Computed values

1. triclinic CuGdNaGe24Si32P5 in P1: r2SCAN mass density 3.76 g/cm3, cohesion energy 4.19 eV atom⁻¹
2. rhombohedral DyTlS2 in R-3m: HSE06 mass density 6.82 g/cm3, E_compound − E_competing phases -26 meV per atom
3. cubic Co21Sc2B6 in Fm-3m: r2SCAN largest site-resolved magnetic moment 2.13 μB, magnetization 1.16 T, abs(P(EF)) 57 %, energy gain of the FM state over the most stable alternative spin configuration 25 meV per magnetic atom
4. rhombohedral MoTi15AgY15O56 in R-3m: HSE06 calculated band gap including spin-orbit coupling 2.35 eV
5. Ca2SnGe3O9 in P-1: r2SCAN calculated minimum direct band gap 3.76 eV
6. Ag31Cu15Hg2(PO4)16 in P1: r2SCAN ΔEf -1.24 eV atom⁻¹
7. cubic W7Ta (310) surface in Im-3m: r2SCAN surface energy 4.01 J m-2
8. monoclinic ordered Hf0.5Zr0.5O2 in P21: r2SCAN bulk modulus K 197 GPa
9. tetragonal Ba4O7 (103) surface in P4mm: r2SCAN surface energy 0.59 J m-2
10. trigonal GaLuAs2 in P3m1: HSE06 calculated minimum direct band gap 0.75 eV
11. monoclinic SnS in P21/c, no spin: r2SCAN+rVV10 ΔEf -0.51 eV atom⁻¹ [observed: SnS (Pnma): formation enthalpy -23 kcal/mol, or -0.499 eV/atom]
12. AcWN3 in R3c: a fit to the RPA's screening (on r2SCAN's bands) screening wavenumber 1.47 Å⁻¹
13. trigonal In3Au4Sb3 in P3m1: r2SCAN average volume per atom 24.2 A^3/atom
14. cubic AlRh (110) surface in P213: r2SCAN workfunction 4.50 eV
15. trigonal AlRe3HfSc in P-3m1: r2SCAN bulk modulus K 212 GPa
16. Ge2O3 in R-3c: r2SCAN ΔEf -1.51 eV atom⁻¹